- ordered TiIn₀.₈Ga₀.₂(110) surface (P4/mmm), thickness t = 4.1 Å: PET-OMat-S (machine-learned potential) surface energy per unit area 1.12 J/m^2
- Ti₃TaRu₂(110) surface (P4/mmm), thickness t = 6.5 Å: SOGGA (remark: doubtful: it includes the strain energy of another functional's geometry) surface energy per unit area 2.73 J/m^2
- Pd₂Ni₆N(111) surface (Fm-3m), thickness t = 12.7 Å: GGA-PBEsol surface energy per unit area 2.01 J/m^2
- NaH (Fm-3m), (001) surface, 9.6 Å film: GGA-PBEsol surface energy per unit area 0.23 J/m^2